Computed values

a-La₂O₃ on a-HfO₂, O atom (bonded to 4 La at 2.33 to 2.57 Å; 5.7 Å into the amorphous La2O3 from the interface) in a stack by HSE06 hybrid DFT (remark: one small model of the interface) -> net charge on O from ground-state IAO population analysis -0.70 e
the fcc Cu(111) / about 10 Å of melt-quenched Ta / fcc Cu(111) junction, the lowest in energy of 3 small samples, listed from the bottom up, close-packed rows parallel, the two leads aligned by r2SCAN meta-GGA (remark: a learned potential made the glass; the film is partly ordered) -> mean Bader charge of the interlayer's Ta atoms 0.14 e
Cl-terminated Si(001)-(2×1) under −3.0% in-plane strain, reaction Sn (second layer) + Si (top layer) → Sn (top layer) + Si (second layer) (direct exchange between the top two layers; the two bonded atoms swap places directly, with no adatom or vacancy to help), surface supercell of 2.22 nm² by RPBE//r2SCAN+rVV10 (remark: not checked against measurements) -> reaction energy -0.17 eV
an isolated pair of neutral As and Tl atoms, lowest electronic state found, relative to the separate atoms by scalar-relativistic MP2 (remark: not checked against measurements) -> V(r = 0.9 Å) 362.6 eV, V(r = 1 Å) 223.3 eV
ZnTe in F4̄3m, coherent (111) twin boundary, rotation twin, stretched equally by 2% along both in-plane directions by r2SCAN meta-GGA -> dilatation normal to the fault plane 0.023 Å, −eΔφ across the fault, going toward the cation face (φ = electrostatic potential) -0.003 eV
bulk GaAs (F-43m) in which Ge substitutes for 6.25% of the Ga (N_Ge = 1.4×10²¹ cm⁻³), periodic dopants in charge state q = 0, undoped lattice parameters from r2SCAN, w/o SOC by r2SCAN meta-GGA (remark: the same calculation in HSE06 missed its lab check) -> Moss–Burstein shift from rigid-band filling of the pure host to the same electron concentration 0.962 eV, electron effective mass from the plasma frequency (undoped host, rigid bands, same n) 0.234 m₀, unscreened plasma energy Ep for an equal density of conduction electrons in the frozen band structure of the undoped crystal 2.84 eV
Hf₀.₅Zr₀.₅O₂ + 6.25 at.% Gd (cation basis), orthorhombic Pbca, antipolar, with 1.56% of O sites empty to balance the dopant charge, coherent with the (111) plane of the polar phase at +3% biaxial strain, in its own most stable orientation, one SQS supercell (Hf₁₅Zr₁₅Gd₂O₆₃) by r2SCAN meta-GGA (remark: not checked against measurements) -> total energy relative to the ferroelectric orthorhombic (Pca2_1) film -8.9 meV per formula unit
dissociative attachment (e + FeCl → Fe⁻ + Cl, gas phase) by r2SCAN-D4//ωB97X-D3(BJ) (remark: not checked against measurements; a ground state's spin is unsure) -> 0 K thermochemical limit for the reaction 3.43 eV
isolated neutral Se–Ta diatomic system, spin-polarized (unrestricted), lowest state found by scalar-relativistic CCSD(T) (remark: unlike r2SCAN's) -> excess of α over β electrons at an interatomic distance of 1.4 Å 1
interstitial C near the SiO₂/4H-SiC interfaces on both polar faces, interface 1 of 4H-SiC(0001) (Si face) with SiO₂, 0.5 Å into the 4H-SiC, 2 C + 1 Si neighbours bonded for q = +2, 1 C + 3 Si for q = -2 by HISS (remark: one site in one model; the same calculation in HSE06 missed its lab check) -> trap energy ET − EV for the +2/+1 transition, with EV of 4H-SiC 0.93 eV, trap energy ET − EV for the +1/0 transition, with EV of 4H-SiC 1.48 eV
ilmenite-type YAlO3, stress-free, space group R-3 by r2SCAN+rVV10 (remark: not checked against measurements; the ilmenite-type cell's phonons weren't tested) -> average Y–ligand bond length 2.247 Å, effective coordination number (ECN) of yttrium 5.5, average Al–ligand bond length 1.940 Å, effective coordination number (ECN) of aluminum 5.9
amorphous MoO3 with 4.1 OH per nm² (a model of molybdenum's native oxide), reaction Ru(C6H6)(chd) → Ru(C6H6)* + chd (Ru(C6H6)(chd) = (benzene)(1,3-cyclohexadiene)ruthenium), 1.46 nm² cell by r2SCAN+rVV10 (remark: this method missed its lab check on barriers; a lower path may exist; from a constrained structure, not a true saddle; one patch of a glass that a learned potential made) -> activation barrier relative to the adsorbed state 2.04 eV, transition-state level, with the zero of energy at the separated reactants 0.20 eV
h-BN in P63/mmc, interstitial H next to interstitial H, at the measured lattice, charge +1, spin 1/2, about Cs symmetry, nucleus: N with 3 B at 1.46 Å, 1.86 Å from the atom with the most spin by HSE06 hybrid DFT (remark: this charge is never the stable one) -> principal component of A(¹⁴N) with the smallest absolute value 9.64 MHz, ¹⁴N A-tensor eigenvalue of intermediate magnitude 9.66 MHz, ¹⁴N hyperfine A-tensor eigenvalue with the largest absolute value 34.4 MHz, part of the ¹⁴N hyperfine constant a_iso due to core-electron spin polarization -7.87 MHz
gas-phase dissociative electron attachment e⁻ + SiH2(nPr) → SiH(nPr) + H⁻ by CCSD(T)//ωB97X-D3(BJ) (remark: not checked against measurements) -> 0 K thermochemical limit for the reaction 2.13 eV
nitrided SiO2 on Si(110), N atom (bonded to 3 Si at 1.72 to 1.75 Å; 0.0 Å from the defect's centre; 0.2 Å into the Si from the interface) at an N dangling bond (backed by two Si) (charge 0; spin moment 1 μB; 0.2 Å into the Si from the interface) in a stack by HSE06 hybrid DFT (remark: one small model of the interface; the defect has rebonded away from its first site) -> net charge on N from ground-state IAO population analysis -1.07 e
Si3Ge (P-4m2) with In on 12.5% of the Ge sites (1.5×10²¹ cm⁻³), ordered alloy, periodic array of neutral dopants, at the undoped r2SCAN lattice, no spin-orbit coupling by LAK on r2SCAN geometries (remark: not checked against measurements) -> distance of EF below the VB edge 0.381 eV, conduction band edge energy measured from the Fermi level 1.112 eV
N atom transfer from adsorbed CHCHN to the Si-terminated NiSi₂(111) surface, leaving C₂H₂* by optB88-vdW//rev-vdW-DF2 (remark: not checked against measurements) -> energy of reaction with all species adsorbed separately 1.03 eV
S-site Cl in free-standing 1T-SnS₂ single layer by HSE06 hybrid DFT (remark: depends on the cell's size; such values missed their lab check) -> (0/-1) thermodynamic transition level above the valence band edge 2.58 eV, (0/-1) thermodynamic transition level below the conduction band edge -0.06 eV, Fermi-level position of the 0/-1 charge-state transition, with the vacuum level as zero -4.86 eV
zinc blende SiC, Si monovacancy (VSi), total magnetic moment 2 μB for q = 0 and 3 μB for q = -1, metastable configuration at q = 0 by HSE06 hybrid DFT (remark: may be a broken-symmetry spin state; such values missed their lab check) -> 0 K emission peak width (FWHM) for capture of a CBM electron by the 0 charge state 0.31 eV, FWHM at 0 K of the luminescence from hole capture by a centre of charge -1 0.31 eV
H-saturated Ge(100)-2×1 (two H per dimer, one on each Ge), band of the rock of CH3 bonded to N (mixed with the N-C stretch of CH2 bonded to C and N; the higher in wavenumber of 2 such; 3 modes per cell) at the reacting site after the step Ge-H* + Hf(NEtMe)4 → Ge-Hf(NEtMe)3* + HNEtMe, simulation cell of 1.3 nm² by rev-vdW-DF2 (remark: not checked against measurements; the product may have lower forms) -> infrared intensity per cell for polarization perpendicular to the surface 22 km/mol
fcc Rh(111)/Cl/fcc Rh(111) junction with 7.1 Cl atoms per nm², listed from the bottom up, close-packed rows parallel, the two leads twinned by r2SCAN meta-GGA (remark: an idealized interface) -> Bader charge transfer per unit area, Cl (positive when the Cl donates electrons) -2.9 e/nm²
gas-phase dissociation i-C3F7I → CF3CFICF2 + F, parent molecule: heptafluoro-2-iodopropane by r2SCAN-D4//ωB97X-D3(BJ) (remark: not checked against measurements) -> 0 K bond dissociation energy 4.97 eV
gaseous BMe3(PH3) by PBE0-D3(BJ) -> r(B-C) between the central atom and the ligand 1.618 Å, r(B-P) between the central atom and the ligand 2.006 Å, IAO net atomic charge on the central boron atom 0.01 e, q(B) of the central atom from Bader analysis 1.82 e
fcc Cu(111) / Y-terminated C15 Al2Y(111) junction, bottom-to-top order, 19:4 surface-cell match, maximum strain 0.4%, 23° twist between close-packed rows of successive crystals by r2SCAN meta-GGA (remark: this method missed its lab check; an idealized interface) -> work of adhesion between the lower Cu and the upper Al₂Y 2.55 J/m2